PBEsol gives rhombohedral ZnNi₂AgSc₄ in R-3m, no. 166 a density of states N(E) averaged over approximately EF ± 0.2 eV of 0.749 states/eV per atom, a polycrystalline shear modulus in the Voigt-Reuss-Hill approximation of 36.37 GPa, an E_Hill of 97.55 GPa, an elastic tensor component C11 of 155.0 GPa, an elastic tensor component C12 of 78.77 GPa and an elastic tensor component C13 of 75.13 GPa.
HSE06 predicts that tetragonal NiRuTiHf in P4mm, no. 99 has a density of states N(E) averaged over approximately EF ± 0.2 eV of 0.502 states/eV per atom and an average Fermi velocity of 5.478 10⁵ m/s.
r2SCAN predicts that cubic AlFeRuCr in F-43m, no. 216 has a density of states N(E) averaged over approximately EF ± 0.2 eV of 0.773 states/eV per atom, an average Fermi velocity of 2.051 10⁵ m/s, a DOS spin polarization near EF of -40.50 % and a largest local magnetic moment (spin contribution) of 2.350 Bohr magnetons.
SOGGA gives orthorhombic Pt₃V in Pmmn, no. 59 a density of states N(E) averaged over approximately EF ± 0.2 eV of 0.879 states/eV per atom.